DFT results

HSE06 with spin-orbit coupling where it matters, at 300 K run on Sr2La2MgTi3O12 in P1, carriers: electrons finished: m*_DOS,e (HSE06) = 1.97 m0
HSE run on MgFeCr4O8 in F-43m finished: HSE06 maximum zone-center phonon frequency without the non-analytical term correction = 695 cm-1, maximum IR mode intensity calculated with HSE06 = 6012 km/mol per formula unit, HSE06 total integrated infrared absorption intensity per unit volume = 68.99 km/mol per Å³, strongest IR line intensity normalized to the sum of all IR intensities, calculated with HSE06 = 60 %, HSE06 frequency of the most intense IR mode = 468 cm-1
r²SCAN+rVV10 run on Bi5Se8 in F-43m finished: formation energy = -0.31 eV atom⁻¹
r²SCAN+U+rVV10 run on CrI3 in P63/mcm finished: four-phonon contribution to the total scattering rate of heat-carrying phonons at 300 K (BTE, r2SCAN+U) = 21.6 %, MFP above which phonons contribute half of κ_L at 300 K from the Boltzmann transport equation with r²SCAN+U = 28.4 nm